DFT results

| formula | symmetry | case | method | density of states within about 0.2 eV of the Fermi level [states/eV per atom] | energy relative to the unstrained cell [meV/atom] | mean in-plane stress, positive in tension [GPa] |
|---|---|---|---|---|---|---|
| In$_2$Ga$_2$Co$_3$ | R$\bar{3}$m | (10$\bar{1}$0) in-plane biaxial strain of +1.5%, no out-of-plane cell relaxation | DFT-PBEsol | 0.884 | 6.173 | 4.481 |